First-principles data

| Compound | Symmetry | Case | Functional | Result |
|---|---|---|---|---|
| geikielite (MgTiO3) | R-3 | Nb substituting for Ti, 25% Nb | r2SCAN | cell length a 5.090 Å; c-axis lattice parameter 13.95 Å; doped-site bond distance d_avg, averaged over the 6 nearest neighbours 2.028 Å; relative variation of the volume per atom 2.059 % |
| trigonal WNbSe2Te2 | No. 156 | - | rVV10 | cell length a 3.544 Å; c-axis lattice parameter 13.67 Å; volumetric mass density 7.704 g/cc; ⟨dNN⟩ 2.675 Å; average distance between Se and its 3 nearest neighbours 2.612 Å |
| monoclinic In4GaAlP6 | No. 6 | - | PBE | cell length a 7.109 Å; b-axis length 4.099 Å; c-axis lattice parameter 10.05 Å |
| trigonal PtSeTe | No. 156 | P_Te, 1 in 9 | PBEsol | cell length a 3.886 Å; c-axis lattice parameter 4.949 Å; doped-site bond distance d_avg, averaged over the 3 nearest neighbours 2.403 Å; relative variation of the volume per atom -1.458 % |